Task: estimate the hybrid DFT (HSE06) result for AgInTeS (I212121).
Answer: net moment 0.00 μB/atom

Q: What does r²SCAN+rVV10 give for MnGa11Se30 (P1) (remark: the magnetic order is undecided)?
A: The net moment is 0.10 μB/atom.

Task: estimate the r²SCANh result for monoclinic Ca₇SnNb₁₆O₃₂ (Cm, #8).
Answer: net moment 0.00 μB/atom

Task: estimate the DFT (r2SCAN) result for orthorhombic SrCaSiO₄ (Pnma, #62).
Answer: net moment 0.00 μB/atom